Calculated properties

Formula, Space group, Method, Result
Ge solute in (001)-oriented Si (+2.7% strain) in contact with Sb at Δμ = −0.48 eV, -, r2SCAN, γ 0.767 J/m^2; chemical potential at which the surface clears -1.13 eV; separation from the nearest phase boundary 0.61 eV
trigonal Ca₂ErCu₃ intermetallic, "P3m1, trigonal", "r2SCAN, for its lowest face", surface energy γ 0.36 J/m^2; work function Φ 2.90 eV
Si solute in (001)-oriented Ge (+0.5% strain) in contact with I at Δμ = −0.4 eV, -, VASP (PBE), γ 0.712 J/m^2; separation from the nearest phase boundary 0.040 eV; segregation energy E_seg -0.0998 eV
Ge solute in (001)-oriented Si (−3% strain) in contact with Sb at Δμ = −0.07 eV, -, r2SCAN, γ 0.410 J/m^2; chemical potential at which the surface clears -0.983 eV; separation from the nearest phase boundary 0.91 eV; segregation energy E_seg -0.0436 eV